AlB2-type MgB2 (0001) was studied in DFT-PBEsol, where its specific surface energy equals 2.1 J m⁻².
Within r2SCAN+rVV10, SrPtIn (112) (Pnma, orthorhombic) is found to have a specific surface energy of 1.0 J m⁻².
Sr2CdAs2 (011) (Cmc21, orthorhombic) was studied in DFT (r2SCAN), where its specific surface energy equals 0.7 J m⁻².
As4O5Cl2 (322) (P21/c, monoclinic) was studied in r2SCAN+rVV10 (remark: perhaps lowered by a distortion), where its specific surface energy equals 0.2 J m⁻².
Mg7In5 (041) (Cmmm, orthorhombic) was studied in DFT (r2SCAN), where its specific surface energy equals 0.6 J m⁻².
TiV2N (001) (P4/nmm, tetragonal) was studied in DFT (r2SCAN), where its specific surface energy equals 1.9 J m⁻².
Within r2SCAN+rVV10, CuS2Br6 (-111) (P-1, triclinic) is found to have a specific surface energy of 0.2 J m⁻².
Within DFT (r2SCAN), HgCdSeS (10-14) (R3m, rhombohedral) is found to have a specific surface energy of 0.3 J m⁻².
BaAu2Sn2 (100) (P4/nmm, tetragonal) was studied in DFT (r2SCAN), where its specific surface energy equals 0.7 J m⁻².
Within DFT (r2SCAN), the (100) surface of SrLaNiRuO6 (Pc) (remark: may be polar) is found to have a specific surface energy of 1.4 J m⁻².
Within DFT (r2SCAN), Na2Lu2B2TeO10 (100) (P21/c, monoclinic) is found to have a specific surface energy of 0.9 J m⁻².
Ag2HgSiSe3S (230) (Pmn21, orthorhombic) was studied in DFT (r2SCAN), where its specific surface energy equals 0.2 J m⁻².